At the rev-vdW-DF2 level, the adsorbed Ta(CH3O)2N species on the N-terminated (10-11) facet of ε-phase TaN shows a shortest bond from adsorbate Ta to surface N of 2.24 Å, a shortest bond from adsorbate Ta to surface Ta of 2.74 Å, a shortest bond from adsorbate O to surface Ta of 2.12 Å, a shortest bond from adsorbate N to surface Ta of 2.04 Å, a longest Ta-O bond length within the adsorbate of 2.09 Å and a longest C-O bond length within the adsorbate of 1.44 Å.